First-principles data

r2SCAN+U gives CsKPuBr6 in Cc a mean atoms-in-molecules (AIM) basin volume for Cs of 39.4 Å^3, a mean atoms-in-molecules (AIM) basin volume for K of 25.2 Å^3, a mean atoms-in-molecules (AIM) basin volume for Pu of 19.1 Å^3 and a mean atoms-in-molecules (AIM) basin volume for Br of 42.0 Å^3.